Q: What does LDA give for CoPdPt₂Cu₁₀ (Pm) (remark: doubtful: it includes the strain energy of another functional's geometry)?
A: The ΔE_mix vs. R3m CoPtCu₅ and R3m PdPtCu₅ is -6.395 meV per atom.